| Formula | Space group | System | Functional | Result | experiment |
|---|---|---|---|---|---|
| FeMnPt2 | I-4m2 | -1% [001] uniaxial strain | RPBE | density of states within about 0.2 eV of the Fermi level 0.645 states/eV per atom; mean Fermi velocity 3.387 10⁵ m/s; spin polarisation near the Fermi level 51.69 %; largest spin moment on one atom 3.552 μB | - |
| 2H-tungsten diselenide | - | at a pressure of 6 GPa | HSE06@PBE | computed band gap 1.0 eV | WSe2 (P63/mmc) at ambient pressure: band gap = 1.2 eV (indirect) |